Calculated properties

strontium lutetium hafnium oxide (SrLu2HfO6) (R-3)
functional: DD-RSH-CAM
calculated lowest direct bandgap: 7.084 eV

MnCo5Tl6 (Cmmm), +2% biaxial strain in the (001) plane
functional: HSE06 hybrid DFT
net magnetization: 1.25 Bohr magnetons per atom

BaZnCd6 (P4/mmm)
functional: HISS+SOC
calculated bandgap energy: 0.00 eV

rhodium copper fluoride (RhCuF6) (Cm)
functional: HSE06 hybrid DFT
remark: doubtful
calculated bandgap energy: 0.22 eV

Y3InS6 (Cmc21), on the lattice of Bi3InS6
functional: HSE06 hybrid DFT
calculated bandgap energy: 3.30 eV

Ge2SSe3, 2D slab
functional: DFT (PBEsol)
enthalpy of formation: -0.17 eV atom⁻¹

Hg2SnS2Te (I4/mmm)
functional: r2SCAN meta-GGA
a: 4.285 Å
c lattice constant: 16.42 Å
mass density: 7.842 g/cm³
nearest-neighbor distance averaged over all atoms: 2.648 Å
shortest center-to-vertex distance in the Sn coordination polyhedron: 2.747 Å
largest Sn–ligand distance in the first coordination shell: 3.030 Å

ruthenium molybdenum nitride (RuMoN2) (R-3m), on the lattice of TiMoN2
functional: LDA (VWN)
calculated bandgap energy: 0.00 eV

TiW intermetallic (P42/mmc)
functional: r2SCAN meta-GGA
mass density: 11.96 g/cm³
nearest-neighbor distance averaged over all atoms: 2.754 Å
a: 4.500 Å
c lattice constant: 6.355 Å

Li3SbO4 (I4/mmm)
functional: DFT (PBEsol)
lowest zone-center optical phonon frequency (negative if imaginary): -127.2 cm^-1
one-third of the trace of the high-frequency dielectric tensor: 4.092
static refractive index n(0) averaged over directions: 2.023
signed birefringence (nε − nω): -0.037

In2GaTeSe2 (Cm), -1% uniaxial strain along [100]
functional: r²SCAN+D3(BJ)
atomic volume: 29.8 Å^3/atom

Pt7Al intermetallic (Fm-3m), at 2 GPa
functional: DFT-LDA
calculated bandgap energy: 0.00 eV